DFT results

MoO₃ (molybdenum trioxide) (Pc, no. 7) / r2SCAN+rVV10 / number of 4d electrons per molybdenum atom in filled states 3.3 / molybdenum 4d band centre (filled states only, valence band top at zero) -4.67 eV / number of 2p electrons per oxygen atom in filled states 4.7 / oxygen 2p band centre (filled states only, valence band top at zero) -2.97 eV
InZrTaO₆ (P3̄1c, no. 163) / r2SCAN / number of 5s electrons per indium atom in filled states 0.5 / indium 5s band centre (filled states only, valence band top at zero) -5.02 eV / number of 5p electrons per indium atom in filled states 0.7 / indium 5p band centre (filled states only, valence band top at zero) -3.48 eV / number of 4d electrons per zirconium atom in filled states 1.7 / zirconium 4d band centre (filled states only, valence band top at zero) -3.00 eV
Cs3CoO4 (Pnma) / r2SCAN+U / number of 5p electrons per cesium atom in filled states 5.9 / cesium 5p band centre (filled states only, valence band top at zero) -7.59 eV / number of 3d electrons per cobalt atom in filled states 6.7 / cobalt 3d band centre (filled states only, valence band top at zero) -4.88 eV / number of 2p electrons per oxygen atom in filled states 5.0 / oxygen 2p band centre (filled states only, valence band top at zero) -1.91 eV
Fr₂Pu₃S₆ (C2/m, no. 12) / r2SCAN+rVV10 / number of 6d electrons per plutonium atom in filled states 2.1 / number of 5f electrons per plutonium atom in filled states 5.2 / occupied Pu 5f band centre relative to EF -1.15 eV / number of 3p electrons per sulfur atom in filled states 4.6 / occupied S 3p band centre relative to EF -2.71 eV
Hf2ZrRu5B2 (P4/mbm) / r2SCAN / number of 2p electrons per boron atom in filled states 2.4 / occupied B 2p band centre relative to EF -4.05 eV
Ca₂Pd₅Ga₂Al (P4/mbm, no. 127) / r2SCAN / number of 4d electrons per palladium atom in filled states 9.4 / occupied Pd 4d band centre relative to EF -3.39 eV / number of 4s electrons per gallium atom in filled states 1.2 / occupied Ga 4s band centre relative to EF -7.20 eV / number of 4p electrons per gallium atom in filled states 2.4 / occupied Ga 4p band centre relative to EF -3.24 eV
C15H13IN2OS (P-1) / r2SCAN+rVV10 / number of 2p electrons per carbon atom in filled states 2.7 / carbon 2p band centre (filled states only, valence band top at zero) -5.12 eV / number of 1s electrons per hydrogen atom in filled states 0.7 / hydrogen 1s band centre (filled states only, valence band top at zero) -6.09 eV / number of 2p electrons per oxygen atom in filled states 4.6 / oxygen 2p band centre (filled states only, valence band top at zero) -4.08 eV
AgCu(BF₄)₂ (P3̄m1, no. 164) / r2SCAN / number of 2p electrons per fluorine atom in filled states 5.6 / fluorine 2p band centre (filled states only, valence band top at zero) -7.38 eV
ZrCo4Ag (F-43m) / r2SCAN / number of 4d electrons per zirconium atom in filled states 3.3 / occupied Zr 4d band centre relative to EF -2.67 eV / number of 3d electrons per cobalt atom in filled states 7.8 / occupied Co 3d band centre relative to EF -2.73 eV / number of 4d electrons per silver atom in filled states 9.7 / occupied Ag 4d band centre relative to EF -5.36 eV
PbSbO(PO₄) (P1̄, no. 2) / r2SCAN / number of 6s electrons per lead atom in filled states 1.9 / lead 6s band centre (filled states only, valence band top at zero) -5.66 eV / number of 6p electrons per lead atom in filled states 0.8 / lead 6p band centre (filled states only, valence band top at zero) -4.02 eV / number of 5s electrons per antimony atom in filled states 1.6 / antimony 5s band centre (filled states only, valence band top at zero) -6.12 eV
Ru4Si3 (Pnma) / r2SCAN / number of 4d electrons per ruthenium atom in filled states 7.5 / occupied Ru 4d band centre relative to EF -2.94 eV / number of 3p electrons per silicon atom in filled states 2.6 / occupied Si 3p band centre relative to EF -4.83 eV
Fe₄CoAl (P4/mmm, no. 123) / r2SCAN / number of 3d electrons per iron atom in filled states 6.8 / occupied Fe 3d band centre relative to EF -2.73 eV / number of 3d electrons per cobalt atom in filled states 7.7 / occupied Co 3d band centre relative to EF -2.73 eV / number of 3p electrons per aluminum atom in filled states 2.6 / occupied Al 3p band centre relative to EF -4.05 eV
Sr₃InN (Pm3̄m, no. 221) / r2SCAN+rVV10 / number of 5s electrons per indium atom in filled states 1.7 / occupied In 5s band centre relative to EF -5.05 eV / number of 5p electrons per indium atom in filled states 3.1 / occupied In 5p band centre relative to EF -0.83 eV / number of 2p electrons per nitrogen atom in filled states 4.8 / occupied N 2p band centre relative to EF -1.18 eV
C₁₂H₁₄N₄S₂ (P1̄, no. 2) / r2SCAN+rVV10 / number of 2p electrons per carbon atom in filled states 2.8 / carbon 2p band centre (filled states only, valence band top at zero) -5.34 eV / number of 1s electrons per hydrogen atom in filled states 0.7 / hydrogen 1s band centre (filled states only, valence band top at zero) -5.78 eV / number of 2p electrons per nitrogen atom in filled states 3.6 / nitrogen 2p band centre (filled states only, valence band top at zero) -4.01 eV
In₂Hf₃Se₆ (C2/m, no. 12) / r2SCAN+rVV10 / number of 5s electrons per indium atom in filled states 1.8 / occupied In 5s band centre relative to EF -4.65 eV / number of 5p electrons per indium atom in filled states 1.0 / number of 5d electrons per hafnium atom in filled states 2.9 / number of 4p electrons per selenium atom in filled states 4.5 / occupied Se 4p band centre relative to EF -4.34 eV
Y₅Te₇ (C2/m, no. 12) / r2SCAN+rVV10 / number of 4d electrons per yttrium atom in filled states 1.9 / number of 5s electrons per tellurium atom in filled states 1.7 / occupied Te 5s band centre relative to EF -12.09 eV / number of 5p electrons per tellurium atom in filled states 4.6 / occupied Te 5p band centre relative to EF -3.68 eV